Cu (copper) (No. 225), substitutional-interstitial W-N pair (W on the Cu site), supercell of 108 sites, pair distance 1.86 Å, 4 shared host neighbours, N with 5 neighbouring Cu by DFT (r2SCAN) (remark: not checked against measurements) => E_b (positive if bound) 1.356 eV